Simulation summary

fluorine incorporated in place of oxygen in an amorphous InGaZnO4 network quenched at 3 kelvin per picosecond, on a threefold O site with Ga neighbors at 1.89, 1.89 and 1.92 Å in the pristine host, Fermi energy at the conduction band edge, with respect to ½F2 and ½O2; DFT (r2SCAN) (remark: a learned potential made the glass; not checked against measurements; one site in one model; includes a lasting rearrangement of the glass); E_form, charge state +1 -1.24 eV
α-quartz SiO2 (P3221), P on Si's site next to interstitial H, charge +1, spin 1/2, about C1 symmetry, nucleus: O with 1 P at 1.55 Å and 1 Si at 1.68 Å, 1.55 Å from the atom with the most spin; DD-PBE0 on HSE06 geometries (remark: this charge is never the stable one); isotropic ¹⁷O hyperfine constant A_iso -26.4 MHz; ¹⁷O dipolar hyperfine coupling T (A∥ = a_iso + 2T) -20.1 MHz; electric quadrupole interaction constant eQV_zz/h of O-17 -6.69 MHz; spin density integrated over the atom's Voronoi cell 0.103 electrons
clean Ru(0001) surface, reaction MoCl5 → MoCl4* + Cl* at a full inhibitor layer of trimethoxy(propyl)silane (bound by Si(nPr)(OMe)3 → SiC6H15O3* + ½ H2; 1.9 per nm²), lateral cell area 1.57 nm², under 10 Pa of gas; transition-state theory on optB88-vdW//r2SCAN+rVV10 (remark: not checked against measurements; an unconfirmed saddle; its electronic state is in doubt; the inhibitors move aside, over an unknown barrier; the product can fall back, so it assumes a further step that takes 1 s; with estimated vibrations); log10 of the net rate per site in s⁻¹ at 250 °C, ignoring competing reactions 0.0; log10 of the net rate per site in s⁻¹ at 400 °C, ignoring competing reactions 0.1; log10 of the net rate per site in s⁻¹ at 550 °C, ignoring competing reactions 0.2
HfO2:Be (Pca2₁, 3.12% cation-site substitution, 1.56% of O sites vacant for charge balance), one Hf31BeO63 quasi-random supercell as a single-domain (001) film, equibiaxial strain of -2%, Voigt axes set with 1 on the long axis and 3 on the polarization vector counted from the fluorite structure; DFT (r2SCAN) (remark: not checked against measurements); second-order elastic constant C44 95 GPa; second-order elastic constant C55 95 GPa; second-order elastic constant C66 141 GPa
C at O's lattice site in an m-ZrO2(010) stack between TiN(001) electrodes, excess O 5.5 nm⁻², at interface 1, 0.8 Å away from the last atomic plane of the electrode, bonded to 1×Ti and 2×Zr, 9.2×10¹³ cm⁻²; DFT (PBEsol) (remark: one site in one model; the defect moves or rebonds away from this site; includes another atom's leaving its site; includes a wider rearrangement of the stack; only its sign was checked against measurements); Δφbn (positive if EWF rises) 0.12 eV
Si2N2O (Cmc21), Cu on Si's site, in its lowest form at each charge; DD-r2SCAN (remark: not checked against measurements); relaxation volume ΔV_rel of the -3 charge state, Fermi energy at the valence band edge 16.9 Å³; relaxation volume in charge state -3 with the Fermi level at the conduction band minimum -13.5 Å³; slope of defect formation energy vs. (001) biaxial tensile strain, charge state -3, Fermi level at VBM -274 meV/%; slope of defect formation energy vs. tensile strain, uniaxial stress along [100], charge -3, Fermi level at the valence band edge -156 meV/%
SiH4 on θ = 0.25 ML O (fcc hollows, 2×2) on Ir(111), coverage 0.98 per nm², reacted: split into SiH2 (on Ir and O) and 2 × H (on Ir), 2 Si-H bonds opened; vdW-DF2 (remark: not checked against measurements; the product may have another structure in this method; other products may be lower); reactive adsorption energy from the gas (negative if exothermic) -1.25 eV
cubic purple gold (AuAl2) (Fm-3m), (110) face, CaF2-type, Au site 2.13 Å beneath the outermost atom of a 17.0 Å slab, each surface terminated by Au and Al, cut across a 2.12 Å interplanar gap, relaxed in a 1×1 surface unit cell; DFT (r2SCAN); out-of-plane displacement Δz from the bulk site (positive outward) -0.02 angstrom; lateral atomic relaxation from the bulk-truncated position 0.00 angstrom; q_Bader -3.56 e; minimum Au-Al distance 2.595 angstrom
interstitial C at the asymmetric 35.4° grain boundary (1 -4 1)/(-11 -4 5) (Σ27) in bcc Mo, site ranked 2 of 67 from the most stable by a learned potential, 0.79 solute atoms per nm²; r2SCAN + Landauer transport (remark: this method missed its lab check on pure metals' clean boundaries; the solute changed the boundary's structure); additional specific resistance due to the solute 0.062 fΩ m²; area-specific resistance 1.01 fΩ m²; average reflection probability R for electrons incident from the (1 -4 1) grain 55.4 %; average reflection probability R for electrons incident from the (-11 -4 5) grain 54.8 %; ballistic Landauer conductance per unit area 0.5474 ×10¹⁵ S/m²
gas-phase reaction LaCp3(NHMe2) → LaCp3 + HNMe2; ωB97M(2)//PBE0-D3(BJ) (remark: not checked against measurements); bond dissociation enthalpy (BDE) at 298 K 86.7 kJ mol⁻¹
a Si dangling bond (backed by three Si) near the interface of Al2O3 on Si(001), 0.5 Å into the Si from interface 2, the lower (001) face of Si against Al2O3, total charge +1, reaction: Si-H + H on an anion → bare Si + H2; HSE06 + transition-state theory with a kT/h prefactor (remark: one path at one site in one model; this method missed its lab check); log10 of the zero-point-energy-corrected forward reaction frequency in Hz (s⁻¹) at 125 °C -10.5; log10 of the zero-point-energy-corrected forward reaction frequency in Hz (s⁻¹) at 400 °C -0.7; zero-point-corrected log10 of the reverse reaction rate in s⁻¹ at 125 °C 9.2; zero-point-corrected log10 of the reverse reaction rate in s⁻¹ at 400 °C 11.0
H at an O vacancy site in amorphous In Ga oxide with In and Ga in the atomic ratio 3:1, 10-site average, 3 In + 1 Ga coordination, EF = EC, ½O2 and ½H2 references; hybrid DFT (HSE06) (remark: a learned potential made the glass; not checked against measurements); E_form, charge state +1 3.07 eV